Computed values

Q: What does DFT (PBEsol) give for tetragonal PtPd2Si2 (platinum palladium silicide) (P4/mbm, #127)?
A: The bulk modulus is 200 GPa.

Task: estimate the PET-OMat-S (machine-learned potential) result for tetragonal BeCdGe2As4 (I-42m, #121).
Answer: bulk modulus 59 GPa

Task: estimate the DFT (PBEsol) result for GaAl2AsSb2 (P3m1).
Answer: bulk modulus 57 GPa

Q: What does DFT (PBEsol) give for HgHfF6 (Fm-3m)?
A: The bulk modulus is 72 GPa.

Q: What does MACE-MPA-0 (machine-learned potential) give for monoclinic Na2LaScSeS3 (Pm, #6)?
A: The bulk modulus is 40 GPa.

Q: What does MACE-MPA-0 (machine-learned potential) give for orthorhombic intermetallic Ta3Ru4Cu (Pmmm, #47)?
A: The bulk modulus is 257 GPa.

Q: What does DFT (PBEsol) give for InAl4P4Sb (R3m)?
A: The bulk modulus is 73 GPa.

Task: estimate the PET-OMat-S (machine-learned potential) result for AgGa5S4Se4 (P-42m).
Answer: bulk modulus 30 GPa

Q: What does MACE-MPA-0+D3(BJ) (machine-learned potential) give for trigonal Zr2Sn3S10 (zirconium tin sulfide) (P-3m1, #164)?
A: The bulk modulus is 48 GPa.

Task: estimate the PET-OMAD-S (machine-learned potential) result for trigonal SrMgCu2Si2 (strontium magnesium copper silicide) (P-3m1, #164).
Answer: bulk modulus 69 GPa

Task: estimate the DFT (PBEsol) result for rhombohedral Mo3AsP2 (R32, #155).
Answer: bulk modulus 225 GPa

Q: What does PET-OMat-S (machine-learned potential) give for monoclinic intermetallic SrCuIn (C2/m, #12)?
A: The bulk modulus is 39 GPa.

Q: What does SevenNet-l3i5 (machine-learned potential) give for Na4H2O2BrCl (Pm)?
A: The bulk modulus is 24 GPa.

Task: estimate the DFT (PBEsol) result for tetragonal intermetallic Zr2AuAg (P4/mmm, #123).
Answer: bulk modulus 126 GPa

Task: estimate the PET-MAD-S 1.6 (machine-learned potential) result for orthorhombic intermetallic ZrRhPdAu (Pmmm, #47).
Answer: bulk modulus 168 GPa

Q: What does MACE-MPA-0+D3(BJ) (machine-learned potential) give for ilmenite-type CaPbO3 (R-3)?
A: The bulk modulus is 114 GPa.

Q: What does PET-OMAD-S (machine-learned potential) give for cubic intermetallic FeCoAl2 (Fm-3m, #225) (at 5 GPa)?
A: The bulk modulus is 206 GPa.

Task: estimate the DFT (PBEsol) result for rhombohedral K2InBiI6 (potassium indium bismuth iodide) (R3, #146).
Answer: bulk modulus 14 GPa

Q: What does DFT (PBEsol) give for TaPdCu (P-6m2)?
A: The bulk modulus is 215 GPa.

Q: What does SevenNet-0 (machine-learned potential) give for cubic Ta3PtN (tantalum platinum nitride) (Pm-3m, #221)?
A: The bulk modulus is 254 GPa.

Q: What does DFT (PBEsol) give for monoclinic Cu2HgSnSeTe3 (Cm, #8)?
A: The bulk modulus is 54 GPa.

Task: estimate the MACE-MPA-0 (machine-learned potential) result for rhombohedral ordered InAs0.8Sb0.2 (R3m, #160).
Answer: bulk modulus 48 GPa

Task: estimate the HSE06 hybrid DFT result for trigonal CaCdO2 (calcium cadmium oxide) (P3_121, #152).
Answer: bulk modulus 94 GPa

Q: What does PET-OMat-S (machine-learned potential) give for tetragonal intermetallic SrCa2LaRu (P4/mmm, #123)?
A: The bulk modulus is 28 GPa.

Task: estimate the DFT (PBEsol) result for MgGa2Te2Se2 (C2).
Answer: bulk modulus 33 GPa

Task: estimate the PET-OMAD-S (machine-learned potential) result for monoclinic ordered Cd0.25Zn0.75Se0.5S0.25Te0.25 (Cm, #8).
Answer: bulk modulus 56 GPa

Q: What does BEEF-vdW give for cubic intermetallic PdNiIn2 (Fm-3m, #225)?
A: The bulk modulus is 103 GPa.

Q: What does DFT (PBEsol) give for cubic intermetallic Sc4Ru3Ir (Im-3m, #229)?
A: The bulk modulus is 164 GPa.

Task: estimate the DFT (PBEsol) result for trigonal MgCdSnS3 (magnesium cadmium tin sulfide) (P3m1, #156).
Answer: bulk modulus 74 GPa

Task: estimate the DFT (PBEsol) result for rhombohedral Na3Ag3Sb2 (sodium silver antimonide) (R-3m, #166).
Answer: bulk modulus 30 GPa

Q: What does DFT (PBEsol) give for tetragonal intermetallic Nb2MoZn (P4/mmm, #123)?
A: The bulk modulus is 190 GPa.

Q: What does PET-OMat-S (machine-learned potential) give for orthorhombic Sr2CaSb2 (strontium calcium antimonide) (Cmc2_1, #36)?
A: The bulk modulus is 27 GPa.